Calculated properties

At the r²SCAN level, a complex of P at the Si position and Be at the Si position in 4H-CSi (4H polytype, charge 0, C1 symmetry, local vibrational mode: the highest of 3, mostly of atoms other than the defect's P and Be, in a phonon gap) (remark: its lab check passed, but had no case like this) shows a harmonic wavenumber of 720 cm^-1.

According to binary-encounter-Bethe (BEB) theory on G0W0 levels//ωB97X-D3(BJ), gaseous HfEt(NMe2) (name: (dimethylamido)(ethyl)hafnium) (remark: not checked against measurements; the spin-orbit correction may lower a closed shell slightly too much) has a total electron-impact ionization cross section Q_ion(50 eV) of 21.1 Å², a total electron-impact ionization cross section Q_ion(70 eV) of 21.6 Å², a total electron-impact ionization cross section Q_ion(100 eV) of 20.5 Å², a total electron-impact ionization cross section Q_ion(200 eV) of 15.7 Å², a total electron-impact ionization cross section Q_ion(500 eV) of 9.04 Å² and a total electron-impact ionization cross section Q_ion(1000 eV) of 5.43 Å².

According to r²SCAN, interstitial C near the interface of SiO2 on 4H-SiC(1-100) (1.2 Å into the amorphous SiO2 from interface 2, bonded to 1 C + 3 Si at charge +2, bonded to 4 Si at charge -2) (remark: one site in one model; shallow levels aren't counted; includes a wider rearrangement of the stack; the defect moves or rebonds away from this site) has a most stable defect charge state at the valence-band edge of 4H-SiC of 1 e and a thermodynamically stable charge state with the Fermi level at the 4H-SiC CBM of -1 e.

According to ωB97X-D3(BJ), the transition state of the gas-phase protolysis Pt(MeCp)(CH3)3 + HBr → Pt(CH3)3Br + MeCpH (singlet path; MeCpH: 1-methylcyclopentadiene) has a length of the developing hydrogen–carbon bond of 1.22 Å and a Mayer bond order of the incipient H···C bond of 0.61.

According to optB88-vdW on rev-vdW-DF2 geometries, an ordered monolayer of the phosphonic acid C10H6F17O3P (R-PO(OH)2 → RPO3H* + ½ H2, R = 1H,1H,2H,2H-perfluorodecyl) on pristine Ir(111) (coverage 2.24 molecules nm⁻², 1 per surface cell) (remark: this kind of calculation missed its lab check; such changes were mostly too negative; noisy by about 0.05 eV) has a ΔWF upon coating of -0.87 eV.

At the HSE level, a-InGaZnO (In:Ga:Zn = 3:1:1) with one O atom replaced by Cl (at the oxygen site bound to gallium at 1.85 and 1.95 Å and to indium at 2.16 Å before defect formation) (remark: a learned potential made the glass; not checked against measurements; one site in one model) shows a Fermi level, counted upwards from the conduction band minimum, at which the ion takes two electrons and parts into a neutral O vacancy and a distant ion (charge +1) of 1.20 eV.

According to LAK with a full core hole on r2SCAN geometries, an O atom (neighbours Ga at 1.84 Å (which has 4 O), Ga at 1.89 Å (5 O), Zn at 2.02 Å (5 O)) in Ga-Zn-O in the amorphous phase (Ga:Zn at. ratio 5:1) (quenched, defect-free, sample ID 8, 1 eV broadening applied, energy calibrant: measured ZnO peak) (remark: such values missed their lab check; a learned potential made the glass) has an oxygen K-edge XAS onset (0.25 Mb cross-section threshold) of 532.61 eV, a spectral centroid E_c of the oxygen K-edge absorption in the range 528 to 548 eV of 538.47 eV and an E_peak of the O K-edge absorption (single peak) of 536.4 eV.

At the DD-RSH-CAM level, Au at the In position in tetragonal AlInP₂ (P-4m2) shows a nearest-neighbor Au-P distance (charge state +1) of 2.44 Å, a distance of the Au atom from the lattice site, charge +1 of 0.03 Å, a nearest-neighbor Au-P distance (charge state 0) of 2.47 Å, a distance of the Au atom from the lattice site, charge 0 of 0.01 Å, a nearest-neighbor Au-P distance (charge state -1) of 2.45 Å and a distance of the Au atom from the lattice site, charge -1 of 0.03 Å.

According to r2SCAN on PBEsol geometries, oxygen atoms inserted at random interstitial positions in trigonal Al₃Ni₂ (P-3m1) (6.0 per 100 lattice sites, begun near sites of Ni, with those atoms pushed between the sites instead) (remark: not fully relaxed) has a g(E_F), electronic density of states per atom at the Fermi level of 0.29 states/(eV atom).

At the RPBE//rev-vdW-DF2 level, the reaction Ru(C6H6)(chd)* → Ru(chd)* + C6H6* on Al-terminated RuAl(100) precovered with 14.9 Al per nm² (1.61 nm² cell, chd: 1,3-cyclohexadiene) (remark: the barrier may be too high, as the path starts above the reactants' lowest state; the layer is metastable; DFT didn't follow the whole path; the reactant is unbound in this method, so this means little) shows an activation energy (E_a) relative to the adsorbed reactant state of 1.59 eV.

According to DD-RSH-CAM, Bi at the B position in monoclinic Al₇BN₈ (Cm) (ordered alloy) has a ZPL (e⁻ capture at q = +1) of 3.30 eV, a lattice relaxation energy for electron capture by the +1 charge state of 0.73 eV, an average phonon energy for electron capture in charge state +1 of 83 meV, a S (Huang–Rhys, lower bound) for e⁻ capture at q = +1 of 8.8, a classical nonradiative multiphonon (NMP) barrier for electron capture in charge state +1 of 2.27 eV and a photoluminescence peak energy for radiative recombination of a conduction-band electron with the defect in charge state +1 of 2.57 eV.

At the HSE06 ΔSCF on r2SCAN+rVV10 geometries level, a Cl atom (bonded to Ta) of intact adsorbed TaCl5 on bare, unpassivated (10-10) GaN (areal coverage of 1.01 per square nanometer) (remark: its lab check passed, but had no case like this; partly dissociated, with a bond stretched by over 18%) shows a Cl 2p3/2 binding energy (referenced to the vacuum level of the adsorbate-free surface, calibrated to one measured line) of 203.29 eV.

At the r2SCAN+rVV10 level, a single F atom on a pristine freestanding 1H-MoS₂ monolayer (where it comes down on the surface) shows a distance to the membrane center plane of 3.22 Å, a F Bader charge of -0.54 e, a magnetic moment of F inside the projector-augmented-wave sphere of 0.25 Bohr magnetons, a closest F···S contact distance between guest and sheet of 1.82 Å, a maximum displacement d_max of any atom in the sheet of 0.03 Å and a total magnetic moment of 1 Bohr magnetons.

According to LAK on r2SCAN geometries, a Ga atom (bonded to 4 O; 2.61 Å from the defect) at interstitial H (charge -1; as H on metal; nearest metals Zn at 1.7 Å, Zn at 1.7 Å, Ga at 2.6 Å, Ga at 3.0 Å and Zn at 3.4 Å) in Ga-Zn-O in the amorphous phase (Ga:Zn at. ratio 1:1) (remark: such values missed their lab check; a learned potential made the glass; the structure isn't a minimum in HSE06; usually not the lowest form at this charge) has a nuclear quadrupole coupling constant C_Q of ⁷¹Ga of 9.7 MHz.

At the r2SCAN+rVV10 level, the etch step CHF3(g) → CHF2 (on 1 O and 1 Ti) + F (on 1 Ti) (CHF3 breaking its C-F bond) on clean TiO₂(110) (rutile) (1.15 nm² surface cell) (remark: sensitive to the slab's thickness) shows a ZPE contribution to the adsorption energy of the unreacted adsorbed state of 0.03 eV and a zero-point vibrational energy correction to the reaction energy, separated reactants to product of 0.01 eV.

At the r²SCAN level, N on Si's site near the interface of pseudomorphic Si0.75Ge0.25 on Si(001) (0.3 Å into the Si0.75Ge0.25 from interface 1) (remark: one site in one model; one charge is only metastable; the same calculation in HSE06 missed its lab check) shows a +1/0 trap level above the Si₀.₇₅Ge₀.₂₅ valence band edge of -0.18 eV.

At the harmonic transition-state theory on rev-vdW-DF2 level, SiH₂I₂* dissociation to SiHI₂* + H* on the (111) face of Si-terminated NiSi₂ carrying 5.2 CH₂CHCH₂ per nm² (surface cell area 1.15 nm²) (remark: this method missed its lab check on clean surfaces' barriers; the surface itself rearranges; the layer has a lower arrangement that the search missed; the search may have missed a lower arrangement of the layer; the barrier may be too low, as DFT didn't follow the whole path) shows a log₁₀ of the forward rate constant k_f (s⁻¹) at 200 °C of 1.1, a log₁₀ of the forward rate constant k_f (s⁻¹) at 300 °C of 3.2 and a log₁₀ of the forward rate constant k_f (s⁻¹) at 400 °C of 4.6.

According to HISS + transition-state theory with a kT/h prefactor, an O vacancy near the interface of SiO2 on Si(001) (model 3) (0.9 Å into the Si from interface 1, total charge 0, reaction: among the atoms of Si-Si + NH3, a step that breaks N-H and forms Si-H) (remark: one path at one site in one model; a more direct path may be much lower; not checked against measurements) has a log10 of the forward rate constant (s⁻¹) from the ZPE-corrected barrier at 125 °C of 9.9, a log10 of the forward rate constant (s⁻¹) from the ZPE-corrected barrier at 400 °C of 11.4, a log10 of the reverse-reaction rate per second with zero-point vibrational energy correction, 125 °C of 1.5 and a log10 of the reverse-reaction rate per second with zero-point vibrational energy correction, 400 °C of 6.4.

At the r²SCAN level, Cd at the Ga position in cubic Al₃GaP₄ (P-43m) (ordered alloy) shows a nearest-neighbor Cd-P distance (charge state +1) of 2.51 Å, a distance of the Cd atom from the lattice site, charge +1 of 0.05 Å, a nearest-neighbor Cd-P distance (charge state 0) of 2.51 Å, a distance of the Cd atom from the lattice site, charge 0 of 0.04 Å, a nearest-neighbor Cd-P distance (charge state -1) of 2.53 Å and a distance of the Cd atom from the lattice site, charge -1 of 0.00 Å.

According to r2SCAN ΔSCF on r2SCAN+rVV10 geometries, an O atom (bonded to O and Si of the surface) of adsorbed atomic O on α-quartz SiO2(10-10) with 7.6 vicinal silanols per nm² (coverage 0.76 per nm²) (remark: not checked against measurements; at best metastable, as a reacted form is lower; a bond of the surface opens) has an O 1s initial-state shift vs. O bound to 2 H in H₂O(g) of 2.24 eV.

At the TASK level, V_O defect in the interface region of a-ZrO₂ on a-Al₂O₃ (3.2 Å from interface 1 in a-ZrO₂, coordinated by 3 Zr) (remark: one site in one model; a lower structure may be missing; the same calculation in HSE06 missed its lab check) shows a U_eff (q = +1) of -0.08 eV.

According to ωB97M-V//ωB97X-D3(BJ), the reactant complex of the gas-phase protolysis SiF(OCH3)3 + HF → SiF2(OCH3)2 + CH3OH (singlet) (remark: not checked against measurements) has a 298 K enthalpy referenced to the isolated reactants of -33.4 kJ mol⁻¹.

According to LAK on r2SCAN geometries, a Ga atom (bonded to 4 O; 3.85 Å from the defect) at an O vacancy (charge +2; the missing O was bonded to 1 Ga and 2 Zn; nearest metals Zn at 2.3 Å, Zn at 2.4 Å, Ga at 2.5 Å, Zn at 2.9 Å and Ga at 3.0 Å) in amorphous multicomponent oxide with In, Ga and Zn cations in a mole ratio of 1:3:6 (remark: such values missed their lab check; a learned potential made the glass) has a nuclear quadrupole coupling constant C_Q of ⁷¹Ga of 28.7 MHz.

According to LAK on r2SCAN geometries, a Ga atom (bonded to 4 O; 3.91 Å from the defect) at an O vacancy (charge 0; the missing O was bonded to 1 In, 1 Ga and 2 Zn; nearest metals In at 1.5 Å, Zn at 1.8 Å, Ga at 2.0 Å, Zn at 2.5 Å and Ga at 3.6 Å) in amorphous multicomponent oxide with In, Ga and Zn cations in a mole ratio of 1:3:2 (remark: such values missed their lab check; a learned potential made the glass) has a nuclear quadrupole coupling constant C_Q of ⁷¹Ga of 8.2 MHz.